When orthorhombic ZnY₃N (space group Pmmm, no. 47) is calculated with PBEsol, the bulk modulus B0 is 70 GPa.
When orthorhombic La₂NiSb (space group Amm2, no. 38) is calculated with MACE-MPA-0 (machine-learned potential), the bulk modulus B0 is 49 GPa.
We ran r2SCAN on cubic LaAuSn (space group F4̄3m, no. 216) and found that its bulk modulus B0 is 75 GPa.
When rhombohedral Cr₃N₂ (space group R3̄m, no. 166) is calculated with PET-OMat-S (machine-learned potential), the bulk modulus B0 is 139 GPa.
We ran PBEsol on trigonal K₂AgIrCl₆ (space group P3̄m1, no. 164) and found that its bulk modulus B0 is 14 GPa.
When HfTaCu (space group P4/nmm) is calculated with PBEsol, the bulk modulus B0 is 157 GPa.
When Sc2Co3Ga (space group R-3m) is calculated with HSE06, the bulk modulus B0 is 148 GPa.
We ran PBEsol on monoclinic HfZr₃Al₄ (space group Cm, no. 8) and found that its bulk modulus B0 is 117 GPa.
When monoclinic Mg₃Al₃Sb₃SO₂ (space group Cm, no. 8) is calculated with PBEsol, the bulk modulus B0 is 54 GPa.
We ran EAM (force field) on rhombohedral Pd₄AgAu₃ (space group R3̄m, no. 166) and found that its bulk modulus B0 is 172 GPa.
When WGa3 (space group Pmm2) is calculated with MACE-MPA-0 (machine-learned potential), the bulk modulus B0 is 148 GPa.
When tetragonal HfGa₂Al (space group I4/mmm, no. 139) is calculated with PET-OMat-S (machine-learned potential), the bulk modulus B0 is 95 GPa.
When trigonal KLaPbF₆ (space group P3, no. 143) is calculated with PBEsol, the bulk modulus B0 is 57 GPa.
When tetragonal HfTa₂Mo₃C₆ (space group P4/mmm, no. 123) is calculated with PBEsol, the bulk modulus B0 is 332 GPa.
We ran PBEsol on tetragonal ScGa₄N₅ (space group I4̄m2, no. 119) and found that its bulk modulus B0 is 177 GPa.
When tetragonal Cs₂Ca₂AsBi (space group P4mm, no. 99) is calculated with PET-OMAD-S (machine-learned potential), the bulk modulus B0 is 18 GPa.
We ran PBEsol on tetragonal RbMgP (space group P4/nmm, no. 129) and found that its bulk modulus B0 is 28 GPa.
We ran PET-OMAD-S (machine-learned potential) on cubic LaAgSn (space group F4̄3m, no. 216) and found that its bulk modulus B0 is 66 GPa.
When Hf2MoN3 (space group Immm) is calculated with PBEsol, the bulk modulus B0 is 300 GPa.
We ran PET-OMAD-S (machine-learned potential) on monoclinic La₆SbAs₃Se₂ (space group C2, no. 5) and found that its bulk modulus B0 is 65 GPa.
We ran PBEsol on rhombohedral MgLu₂TiO₆ (space group R3̄, no. 148) and found that its bulk modulus B0 is 124 GPa.
We ran PET-OMAD-S (machine-learned potential) on rhombohedral TaNb₂N₃ (space group R32, no. 155) and found that its bulk modulus B0 is 302 GPa.
When Rh7Al (space group Fm-3m) is calculated with PBEsol, the bulk modulus B0 is 274 GPa.
When rhombohedral MnFe₂Ni (space group R3̄m, no. 166) is calculated with MEAM (force field), the bulk modulus B0 is 166 GPa.
When orthorhombic Ca₃Pd₂ (space group Immm, no. 71) is calculated with PET-OMAD-S (machine-learned potential), the bulk modulus B0 is 45 GPa.
We ran PBEsol on Cs3Rb3H3Br2Cl (space group Cm) and found that its bulk modulus B0 is 11 GPa.
When rhombohedral SrCO₃ (space group R3m, no. 160) is calculated with PBEsol, the bulk modulus B0 is 56 GPa. Experimentally, SrCO3 (strontianite, Pnma) has a bulk modulus of 58 GPa (isothermal, pressure derivative assumed 4, DAC compression).
We ran LDA on NiIn2 (space group Fm-3m) and found that its bulk modulus B0 is 103 GPa.
When monoclinic CoInSi (space group P2₁/m, no. 11) is calculated with PBEsol, the bulk modulus B0 is 129 GPa.
We ran PBEsol on NbVF6 (space group I4/mmm) and found that its bulk modulus B0 is 98 GPa.
When orthorhombic NbCr₂C₂N (space group Amm2, no. 38) is calculated with r2SCAN, the bulk modulus B0 is 333 GPa.
When orthorhombic AlGaTe₃ (space group Cmc2₁, no. 36) is calculated with HSE06+D3(BJ), the bulk modulus B0 is 39 GPa.